Formula; System; Method; Remark; Transition level above valence band of β-Ga2O3 (+2/0) [eV]
oxygen vacancy close to the interface between amorphous SiO₂ and (-201) β-Ga₂O₃; 1.2 Å into the β-Ga2O3 from interface 2, at a site bonded to 3 Ga + 1 Si; DFT (r2SCAN); "one site in one model; not converged with the cell's size; the same calculation in HSE06 missed its lab check"; 2.45